Simulation summary

We ran scalar-relativistic ωB97M-V on an isolated neutral Be–Ag atom pair (lowest-lying state found, measured from the free-atom dissociation limit) (remark: not checked against measurements) and found that its interaction energy at a separation of 0.125 Å is 8638.4 eV, its interaction energy at a separation of 0.15 Å is 6268.5 eV, its interaction energy at a separation of 0.2 Å is 3709.7 eV, its interaction energy at a separation of 0.25 Å is 2386.2 eV, its interaction energy at a separation of 0.3 Å is 1581.6 eV and its interaction energy at a separation of 0.35 Å is 1078.2 eV. We ran scalar-relativistic CCSD(T) on an isolated neutral F–Si atom pair (lowest-lying state found, measured from the free-atom dissociation limit) (remark: not checked against measurements) and found that its interaction energy at a separation of 0.8 Å is 73.62 eV, its interaction energy at a separation of 0.9 Å is 38.33 eV, its interaction energy at a separation of 1 Å is 18.03 eV, its interaction energy at a separation of 1.1 Å is 6.545 eV, its interaction energy at a separation of 1.2 Å is 0.153 eV and its interaction energy at a separation of 1.3 Å is -3.294 eV. We ran scalar-relativistic PBE0 on an isolated pair of neutral Cs and Bi atoms (lowest electronic state found, relative to the separate atoms) (remark: not checked against measurements) and found that its interaction energy at a separation of 0.9 Å is 629.6 eV, its interaction energy at a separation of 1 Å is 404.8 eV and its interaction energy at a separation of 1.1 Å is 266.0 eV. When an isolated pair of neutral N and Rb atoms (lowest electronic state found, relative to the separate atoms) is calculated with scalar-relativistic ωB97M-V (remark: not checked against measurements), the interaction energy at a separation of 1.6 Å is 2.535 eV, the interaction energy at a separation of 1.8 Å is 1.111 eV, the interaction energy at a separation of 2 Å is -0.224 eV and the interaction energy at a separation of 2.2 Å is -0.925 eV. When an isolated neutral Ru–Ir atom pair (lowest-lying state found, measured from the free-atom dissociation limit) is calculated with scalar-relativistic CCSD(T) (remark: not checked against measurements), the interaction energy at a separation of 0.4 Å is 7682.0 eV and the interaction energy at a separation of 1 Å is 242.1 eV. We ran scalar-relativistic Hartree-Fock on an isolated pair of neutral Cu and Rb atoms (lowest electronic state found, relative to the separate atoms) (remark: not checked against measurements) and found that its interaction energy at a separation of 1.2 Å is 47.95 eV, its interaction energy at a separation of 1.3 Å is 31.94 eV, its interaction energy at a separation of 1.4 Å is 21.56 eV, its interaction energy at a separation of 1.5 Å is 14.78 eV, its interaction energy at a separation of 1.6 Å is 10.32 eV and its interaction energy at a separation of 1.8 Å is 5.389 eV. When an isolated pair of neutral Co and Ru atoms (lowest electronic state found, relative to the separate atoms) is calculated with scalar-relativistic ωB97M-V (remark: not checked against measurements), the interaction energy at a separation of 0.3 Å is 7662.9 eV, the interaction energy at a separation of 0.35 Å is 5143.1 eV, the interaction energy at a separation of 0.4 Å is 3570.7 eV, the interaction energy at a separation of 0.45 Å is 2545.5 eV, the interaction energy at a separation of 0.5 Å is 1866.5 eV and the interaction energy at a separation of 0.6 Å is 1008.2 eV. We ran scalar-relativistic r²SCAN on an isolated neutral Ne–Y atom pair (lowest-lying state found, measured from the free-atom dissociation limit) (remark: not checked against measurements) and found that its interaction energy at a separation of 0.5 Å is 817.7 eV, its interaction energy at a separation of 0.6 Å is 471.7 eV, its interaction energy at a separation of 0.7 Å is 273.0 eV, its interaction energy at a separation of 0.8 Å is 163.5 eV, its interaction energy at a separation of 0.9 Å is 103.1 eV and its interaction energy at a separation of 1 Å is 67.81 eV. When an isolated neutral Na–Mg atom pair (lowest-lying state found, measured from the free-atom dissociation limit) is calculated with scalar-relativistic r²SCAN (remark: not checked against measurements), the interaction energy at a separation of 2.4 Å is 0.561 eV, the interaction energy at a separation of 2.6 Å is 0.170 eV, the interaction energy at a separation of 2.8 Å is -0.061 eV and the interaction energy at a separation of 3 Å is -0.184 eV. We ran scalar-relativistic PBE0 on an isolated neutral Os–Bi atom pair (lowest-lying state found, measured from the free-atom dissociation limit) (remark: not checked against measurements; lacks spin-orbit coupling, which matters here) and found that its interaction energy at a separation of 2 Å is 1.471 eV, its interaction energy at a separation of 2.2 Å is -1.370 eV and its interaction energy at a separation of 2.4 Å is -2.108 eV. When an isolated neutral He–Ar atom pair (lowest-lying state found, measured from the free-atom dissociation limit) is calculated with scalar-relativistic PBE0 (remark: the same calculation in r2SCAN missed its lab check on noble gases' repulsion below 80 eV), the interaction energy at a separation of 2 Å is 0.604 eV, the interaction energy at a separation of 2.2 Å is 0.274 eV, the interaction energy at a separation of 2.4 Å is 0.119 eV, the interaction energy at a separation of 2.6 Å is 0.049 eV and the interaction energy at a separation of 2.8 Å is 0.017 eV. When an isolated pair of neutral Si and Zr atoms (lowest electronic state found, relative to the separate atoms) is calculated with scalar-relativistic Hartree-Fock (remark: not checked against measurements), the interaction energy at a separation of 0.5 Å is 1116.9 eV, the interaction energy at a separation of 0.6 Å is 627.4 eV, the interaction energy at a separation of 0.7 Å is 385.2 eV, the interaction energy at a separation of 0.8 Å is 253.6 eV, the interaction energy at a separation of 0.9 Å is 171.9 eV and the interaction energy at a separation of 1 Å is 114.5 eV.